DFT results

Au5Bi4 in I4/mmm was studied in r²SCAN, where its density equals 14.2 g/cm3.
Within r²SCAN, Pd4Cu3 in C2/m (remark: elastically unstable) is found to have a density of 10.6 g/cm3.
Ti₃Ir₂Zn in #164 was studied in r²SCAN (remark: elastically unstable), where its density equals 10.8 g/cm3.
YCoRuGa2 in I-4m2 was studied in r²SCAN, where its density equals 7.57 g/cm3.
Ba2MgPt4Sb3 in P-4m2 was studied in r²SCAN, where its density equals 10.1 g/cm3.
MnAuZn₂ in #225 was studied in r²SCAN (remark: elastically unstable), where its density equals 10.7 g/cm3.
BaSrTi₂O₆ in #123 was studied in r²SCAN, where its density equals 5.61 g/cm3.
Within r²SCAN, LaYPt₄Ge₄ in #99 is found to have a density of 11.4 g/cm3.
Within r²SCAN, Rh3PtIn4 in I4/mmm (remark: elastically unstable) is found to have a density of 11.9 g/cm3.
Within r²SCAN, BiCuTeO₆ in #7 (remark: elastically unstable) is found to have a density of 7.35 g/cm3.
Within r²SCAN, Li10N3Br in P-6m2 is found to have a density of 1.76 g/cm3.
Nb₅S₈ in #149 was studied in r2SCAN+rVV10, where its density equals 4.98 g/cm3.
SrY(BO₃)₂ in #15 was studied in r²SCAN, where its density equals 3.86 g/cm3.
La3Ni8Al in R3m was studied in r²SCAN (remark: elastically unstable), where its density equals 8.27 g/cm3.
MgTi₃ in #187 was studied in r²SCAN, where its density equals 3.78 g/cm3.
Within r2SCAN+U, Sr₅Ca₃Mn₇FeO₂₄ in #8 is found to have a density of 5.31 g/cm3.
Within r2SCAN+rVV10, U3HfSb5 in P63/mcm is found to have a density of 10.7 g/cm3.
Within r2SCAN+rVV10, LiLa₅Te₈ in #82 is found to have a density of 6.39 g/cm3.
Within r²SCAN, Ba₂Ir₃PdSn₄ in #115 is found to have a density of 10.1 g/cm3.
La₂RhIr₃Sb₄ in #115 was studied in r²SCAN, where its density equals 10.9 g/cm3.
Within r²SCAN, Rb₂KYF₆ in #225 is found to have a density of 3.39 g/cm3.
U6Fe16Si7C in Fm-3m was studied in r²SCAN, where its density equals 9.96 g/cm3.
wolframite-type NiMoO₄ in #13 was studied in r2SCAN+U, where its density equals 5.69 g/cm3.
Within r²SCAN, ScPd2Ag in P4/mmm (remark: elastically unstable) is found to have a density of 9.07 g/cm3.